r2SCAN gives Al2S3 (aluminium sulphide) in R-3m an electron-phonon coupling λ with 0.1 electrons per atom in r2SCAN of 0.28, a logarithmic mean energy of the phonons that couple with 0.1 electrons per atom in r2SCAN of 22.3 meV, a superconducting temperature by anisotropic theory with 0.1 electrons per atom in r2SCAN of 0.0 K and a superconducting temperature with 0.1 electrons per atom in r2SCAN of 0.0 K.
r2SCAN gives the aluminum bismuth phosphide Al2BiP in I-42d an electron-phonon coupling λ with 0.1 electrons per atom in r2SCAN of 0.43, a logarithmic mean energy of the phonons that couple with 0.1 electrons per atom in r2SCAN of 11.1 meV, a superconducting temperature by anisotropic theory with 0.1 electrons per atom in r2SCAN of 0.8 K and a superconducting temperature with 0.1 electrons per atom in r2SCAN of 0.6 K.
r2SCAN predicts that the barium phosphide BaP3 in C2/m has an electron-phonon coupling λ with 0.1 electrons per atom in r2SCAN of 2.38, a logarithmic mean energy of the phonons that couple with 0.1 electrons per atom in r2SCAN of 8.6 meV, a superconducting temperature by anisotropic theory with 0.1 electrons per atom in r2SCAN of 20.1 K and a superconducting temperature with 0.1 electrons per atom in r2SCAN of 20.1 K.
r2SCAN predicts that rock-salt NaCl in Fm-3m has an electron-phonon coupling λ with 0.1 electrons per atom in r2SCAN of 0.71, a logarithmic mean energy of the phonons that couple with 0.1 electrons per atom in r2SCAN of 10.8 meV, a superconducting temperature by anisotropic theory with 0.1 electrons per atom in r2SCAN of 4.2 K and a superconducting temperature with 0.1 electrons per atom in r2SCAN of 4.4 K.
r2SCAN gives the cadmium zinc oxide CdZn4O5 in I-4m2 an electron-phonon coupling λ with 0.1 electrons per atom in r2SCAN of 0.85, a logarithmic mean energy of the phonons that couple with 0.1 electrons per atom in r2SCAN of 7.7 meV, a superconducting temperature by anisotropic theory with 0.1 electrons per atom in r2SCAN of 6.2 K and a superconducting temperature with 0.1 electrons per atom in r2SCAN of 4.1 K.
r2SCAN gives Bi2O2Se (bismuth oxyselenide) in I4/mmm an electron-phonon coupling λ with 0.1 electrons per atom in r2SCAN of 0.60, a logarithmic mean energy of the phonons that couple with 0.1 electrons per atom in r2SCAN of 14.1 meV, a superconducting temperature by anisotropic theory with 0.1 electrons per atom in r2SCAN of 3.3 K and a superconducting temperature with 0.1 electrons per atom in r2SCAN of 3.2 K.
r2SCAN gives the neodymium aluminum sulfide Nd3AlS6 in Cmc21 an electron-phonon coupling λ with 0.1 electrons per atom in r2SCAN of 0.82, a logarithmic mean energy of the phonons that couple with 0.1 electrons per atom in r2SCAN of 14.2 meV, a superconducting temperature by anisotropic theory with 0.1 electrons per atom in r2SCAN of 8.5 K and a superconducting temperature with 0.1 electrons per atom in r2SCAN of 7.7 K.
r2SCAN predicts that SiSe2 (silicon diselenide) in P-3m1 has an electron-phonon coupling λ with 0.1 electrons per atom in r2SCAN of 0.39, a logarithmic mean energy of the phonons that couple with 0.1 electrons per atom in r2SCAN of 17.1 meV, a superconducting temperature by anisotropic theory with 0.1 electrons per atom in r2SCAN of 0.6 K and a superconducting temperature with 0.1 electrons per atom in r2SCAN of 0.6 K.
r2SCAN predicts that GaSiTe in R-3m has an electron-phonon coupling λ with 0.1 electrons per atom in r2SCAN of 1.12, a logarithmic mean energy of the phonons that couple with 0.1 electrons per atom in r2SCAN of 7.9 meV, a superconducting temperature by anisotropic theory with 0.1 electrons per atom in r2SCAN of 7.7 K and a superconducting temperature with 0.1 electrons per atom in r2SCAN of 7.4 K.
r2SCAN predicts that PdSeS in P212121 has an electron-phonon coupling λ with 0.1 electrons per atom in r2SCAN of 1.22, a logarithmic mean energy of the phonons that couple with 0.1 electrons per atom in r2SCAN of 13.7 meV, a superconducting temperature by anisotropic theory with 0.1 electrons per atom in r2SCAN of 17.5 K and a superconducting temperature with 0.1 electrons per atom in r2SCAN of 15.1 K.
r2SCAN predicts that the lanthanum aluminum selenide La3AlSe6 in Cmc21 has an electron-phonon coupling λ with 0.1 electrons per atom in r2SCAN of 0.69, a logarithmic mean energy of the phonons that couple with 0.1 electrons per atom in r2SCAN of 12.2 meV, a superconducting temperature by anisotropic theory with 0.1 electrons per atom in r2SCAN of 5.2 K and a superconducting temperature with 0.1 electrons per atom in r2SCAN of 4.6 K.
r2SCAN predicts that ScSbTe in Pnma has an electron-phonon coupling λ with 0.1 electrons per atom in r2SCAN of 0.66, a logarithmic mean energy of the phonons that couple with 0.1 electrons per atom in r2SCAN of 11.7 meV, a superconducting temperature by anisotropic theory with 0.1 electrons per atom in r2SCAN of 3.9 K and a superconducting temperature with 0.1 electrons per atom in r2SCAN of 3.8 K.